- vanadium platinum selenide (VPt<sub>2</sub>Se<sub>6</sub>) (C2/m, #12), two-dimensional crystal, 2 layers: PBE (remark: doubtful: the cells may differ in a second way, such as a distortion that only some of them made, so their differences needn't come from the stated change) magnetic moment per atom 0.1 μB per atom
- Pd-Ni compound Pd<sub>2</sub>Ni<sub>3</sub> (C2/m, #12), (1 0 0) face, 7.4 Å film: PBE magnetic moment per atom 0.6 μB per atom
- titanium indium oxide (TiInO<sub>3</sub>) (R3c, #161): PW91 magnetic moment per atom 0.1 μB per atom
- rutile MoO<sub>2</sub>: PBE magnetic moment per atom 0.7 μB per atom
- Fe-Co compound FeCo<sub>2</sub> (I4/mmm, #139), (0 0 1) face, 10.6 Å film: LDA magnetic moment per atom 1.8 μB per atom
- Cr<sub>2</sub>GeSiTe<sub>6</sub> (R3, #146), two-dimensional crystal, 1 layer: HSEsol magnetic moment per atom 0.6 μB per atom
- manganese iron oxide (MnFe<sub>2</sub>O<sub>4</sub>) (Fd-3m, #227): PW91 magnetic moment per atom 1.0 μB per atom; vs expt.: saturation moment per atom 0.714 μB (extrapolated to 0 K)
- Fe (Fm-3m), (111) surface, 7.9 Å film: PBEsol magnetic moment per atom 0.6 μB per atom
- (1 0 1)-oriented Gd<sub>2</sub>O<sub>2</sub>Se surface (I4/mmm, #139), 7.3 Å film: PBEsol magnetic moment per atom 2.8 μB per atom
- (0 0 1)-oriented marcasite FeTe<sub>2</sub> surface (Pnnm, #58), 7.7 Å film: HSE06 magnetic moment per atom 0.3 μB per atom
- Fe-Ni compound Fe<sub>2</sub>Ni<sub>3</sub>, (100)-oriented film, about 7 Å thick ({211} on the underlying cubic axes): PBEsol magnetic moment per atom 1.5 μB per atom
- (0 0 1)-oriented NaCl-type NdO surface, 5.0 Å film: PBE magnetic moment per atom 1.9 μB per atom
- Co-Fe compound CoFe (Pm-3m, #221), (1 1 0) face, 8.0 Å film: PBEsol magnetic moment per atom 2.2 μB per atom
- cobalt nickel boride (CoNiB) (Ima2, #46), (0 1 0) face, 9.8 Å film: PBEsol magnetic moment per atom 0.2 μB per atom
- L21 AlCo<sub>2</sub>Fe: LDA magnetic moment per atom 1.2 μB per atom; vs expt.: saturation moment per atom 1.3 μB (Heusler)
- niobium nitride (NbN), (11-20)-oriented film, about 7 Å thick, with V for the outermost Nb: optB86b-vdW magnetic moment per atom 0.3 μB per atom